First-principles data

Formula; Symmetry; System; Functional; Remark; Result
PtPd; P4/mmm; 3/3 superlattice; revPBE; doubtful; density of states within about 0.4 eV of the Fermi energy 1.635 states/eV per atom
SnHfCl₈; P2; 1/1 superlattice; r2SCAN+D3(BJ); -; V/N 26.8 Å^3/atom
GeSSe; -; isolated sheet, 2L, θ = 180°, Se atop Se; r2SCAN+D3(BJ); doubtful; conduction band minimum below the vacuum level 6.12 eV
AlInGa2SbAs3; R3m; 1 + 1 superlattice; SevenNet-0+D3(BJ) (machine-learned potential); -; "elastic stiffness constant C44 14.55 GPa; Γ-point frequency of the computational cell's topmost phonon branch 295.3 cm^-1; Poisson's ratio (Voigt–Reuss–Hill average) 0.348; Vickers hardness predicted by an empirical model 2.779 GPa; polycrystalline longitudinal sound velocity 3.922 km s⁻¹; polycrystalline shear wave velocity 1.895 km s⁻¹"
ordered In₀.₅Ga₀.₅S; -; isolated sheet, 2L, θ = 180°, S-over-hollow registry; PBE+D3(BJ); doubtful; conduction band minimum below the vacuum level 4.85 eV
TaS₂; -; isolated sheet; MS2; -; theoretical electronic band gap 0.00 eV
NbSiC₂; P6₃mc; -; LDA; doubtful: it includes the strain energy of another functional's geometry; formation enthalpy 0.14 eV/atom
SnAu₂Lu₂Ge; P3m1; 2/2 superlattice; LDA; -; V/N 20.2 Å^3/atom
Ge₄SSeTe₂; Pm; -; rev-vdW-DF2; -; avg. distance from Ge to its 3 NNs 2.666 Å
AlInSbAs; Pmm2; -; GGA-PBE; -; V/N 29.7 Å^3/atom
AlAg₂Sc; Fm-3m; -; GGA-PBEsol; -; formation enthalpy -0.38 eV/atom
InS; -; sheet, two layers, parallel, S over S; PBE+D3(BJ); -; "lattice parameter along the a axis 3.857 Å; mean nearest-neighbour distance 2.529 Å; thickness d from the bottommost to the topmost atom 13.99 Å; interlayer separation d (center to center) 8.801 Å"